First-principles data

Crystal	Symmetry	Method	Energy relative to the composition-weighted average of AgAlO<sub>2</sub> and AgScO<sub>2</sub> in their R-3m forms [meV atom⁻¹]
Ag<sub>3</sub>ScAl<sub>2</sub>O<sub>6</sub>	C2/m	LDA	24.86